Calculated properties

crystal & space group & case & theory & calculated lowest direct bandgap [eV] \\
\hline
SrMgSe2 & R-3m & -2.25% biaxial strain in the (0001) plane & HSE06@PBE & 3.551 \\
InAl$_7$N$_8$ & Cmmm & - & GLLB-SC & 6.253 \\
In2Ga6Te3Se5 & P3m1 & +3.6% shear strain between [1-100] and [0001] & HSE06@PBE & 1.049 \\
PbCdS$_2$ & P3m1 & - & LDA & 1.712 \\